Calculated properties

r2SCAN+D3(BJ) gives RuS2 (Pnnm) an energy relative to the pyrite phase of 37.91 meV per atom.
PET-OMAD-S (machine-learned potential) predicts that trigonal RuSe$_2$ (#164) (remark: doubtful: it includes the strain energy of another functional's geometry) has an energy relative to the pyrite phase of 311.2 meV per atom.